crystal & theory & remark & result \\
\hline
the reaction MoF* → Mo* + F* on Si-terminated Mo5Si3(110) & r2SCAN+rVV10//rev-vdW-DF2 & the same calculation in rev-vdW-DF2 missed its lab check & ETS − EIS, with the adsorbed reactant as initial state 1.46 eV \\
the reaction TiF3* → TiF2* + F* on Al-terminated Al3Ti(110) & optB88-vdW//rev-vdW-DF2 & the same calculation in rev-vdW-DF2 missed its lab check & ETS − EIS, with the adsorbed reactant as initial state 0.66 eV \\
dissociation of adsorbed CF2C(O)CHC(CF2)O into adsorbed CF2C(O)CHC(CF)O and F on Cu(111) & RPBE//rev-vdW-DF2 & - & ETS − EIS, with the adsorbed reactant as initial state 1.06 eV \\
the reaction Mo(CO)(NO)* → Mo(NO)* + CO* on Mo(321) & optB88-vdW//rev-vdW-DF2 & the same calculation in rev-vdW-DF2 missed its lab check; a lower path, on which other bonds change too, may exist & ETS − EIS, with the adsorbed reactant as initial state 0.79 eV \\
the reaction Ta(CH3O)3(NH2)* → Ta(CH3O)3(NH)* + H* on N-terminated ε-TaN(10-11) & rev-vdW-DF2 & this method missed its lab check; a stray imaginary mode, so a lower structure may lie near & ETS − EIS, with the adsorbed reactant as initial state 1.06 eV \\
surface reaction Ta(cyclo[CCHCHCHCH])(ads) → Ta(ads) + cyclo[CCHCHCHCH](ads) on Al3Ta(110) (Al termination) & r2SCAN+rVV10//rev-vdW-DF2 & the same calculation in rev-vdW-DF2 missed its lab check; only an estimate, as no saddle converged & ETS − EIS, with the adsorbed reactant as initial state 2.87 eV \\
surface reaction CH3N(C)CH_ads → CH3NC_ads + CH_ads over Ru(0001) & rev-vdW-DF2 & this method missed its lab check & ETS − EIS, with the adsorbed reactant as initial state 0.43 eV \\
the reaction CH2C* → CHC* + H* on Si-terminated hexagonal MoSi2(10-11) & optB88-vdW//rev-vdW-DF2 & the same calculation in rev-vdW-DF2 missed its lab check & ETS − EIS, with the adsorbed reactant as initial state 1.47 eV \\
the reaction RhCp(CO)2* → Rh(CO)2* + (Cp)* on Rh(111) & r2SCAN+rVV10//rev-vdW-DF2 & the same calculation in rev-vdW-DF2 missed its lab check; it probably has a faster way to split; DFT didn't follow the whole path; the slab's lower magnetic state isn't used & ETS − EIS, with the adsorbed reactant as initial state 0.42 eV; transition-state energy relative to the gas-phase reactant -3.22 eV \\
decomposition of chemisorbed or physisorbed SiF3 to surface-bound SiF2 and F on Ni/Si-terminated NiSi(111) & RPBE//rev-vdW-DF2 & - & ETS − EIS, with the adsorbed reactant as initial state 0.85 eV \\
the reaction NH2* → NH* + H* on Si-terminated C54-TiSi2(111) & RPBE//rev-vdW-DF2 & - & ETS − EIS, with the adsorbed reactant as initial state 1.21 eV \\
the reaction Ti(CH3)Cl* → TiCl* + CH3* on N/Ti-terminated TiN(100) & optB88-vdW//rev-vdW-DF2 & the same calculation in rev-vdW-DF2 missed its lab check & ETS − EIS, with the adsorbed reactant as initial state 1.59 eV \\